Computed values

| formula | case | theory | remark | result |
|---|---|---|---|---|
| Si(NH₂)₂(OH)-NHSiH₃ + H₂SO₄ reaction in water (Si–N bond breaking, silicon nitride cluster model) | explicit solvation by 3 extra waters, 1 molar etchant in preassociated form, associative channel | LC-ωPBE-D3(BJ)/SMD//B3LYP-D4 | this method missed its lab check; probably overstates the barrier, as another protonated group would leave first; ωB97M-V's Si-N barriers are far below those from measured etch rates | largest free energy barrier at 25 °C measured from the reactants or any preceding minimum 34.7 kJ mol⁻¹; log10 of the per-bond transition state theory rate in s⁻¹ at 25 °C with 1 M preformed etchant complex 6.7 |
| Si–O bond cleavage in Si(OH)₃-OSi(OH)₃ (a cluster model of SiO₂) by F⁻ in aqueous solution | 1 further explicit water, etchant at 1 mol/L, associative path | ωB97M-V/C-PCM//B3LYP-D4 | this method missed its lab check; with so few waters the separated reactants lie too high, so the etchant seems too reactive | largest free energy barrier at 25 °C measured from the reactants or any preceding minimum 50.1 kJ mol⁻¹; log10 of the per-bond transition state theory rate in s⁻¹ at 25 °C in 1 M etchant 4.0 |